Simulation summary

We ran DFT-HSE06 on C on Si's site next to interstitial N in diamond cubic Si [Fd-3m] (charge 0, spin 1/2, about C1 symmetry, nucleus: Si with 4 Si at 2.32 to 2.41 Å, 2.37 Å from the atom with the most spin) (remark: the isotropic part lacks core polarization) and found that its ²⁹Si isotropic hf coupling (A<sub>xx</sub> + A<sub>yy</sub> + A<sub>zz</sub>)/3 is -45.0 MHz and its anisotropic ²⁹Si hyperfine constant b (A∥ = a + 2b) is -3.26 MHz.

When Cr on Si's site in beta-Si3N4 [P63/m] (charge 0, spin 1, about Cs symmetry, nucleus: Si with 4 N at 1.73 Å, 3.04 Å from the atom with the most spin) is calculated with DD-PBE0 on HSE06 geometries (remark: the isotropic part lacks core polarization), the ²⁹Si isotropic hf coupling (A<sub>xx</sub> + A<sub>yy</sub> + A<sub>zz</sub>)/3 is -5.60 MHz and the anisotropic ²⁹Si hyperfine constant b (A∥ = a + 2b) is -0.85 MHz.

When the point defect Fe<sub>i</sub> in 4H-silicon carbide [P6<sub>3</sub>mc] (4H polytype, charge 0, spin 1, about C3v symmetry, nucleus: Si with 4 C at 1.85 to 2.05 Å and 1 Fe at 2.21 Å, 2.21 Å from the atom with the most spin, mean of 3 alike) is calculated with DFT-HSE06 (remark: the isotropic part lacks core polarization), the ²⁹Si isotropic hf coupling (A<sub>xx</sub> + A<sub>yy</sub> + A<sub>zz</sub>)/3 is 14.0 MHz and the anisotropic ²⁹Si hyperfine constant b (A∥ = a + 2b) is -1.94 MHz.